First-principles data

Formula; Symmetry; Functional; Volume [Å³ per atom]
FeOF; P21/c, no. 14; r²SCAN+U; 11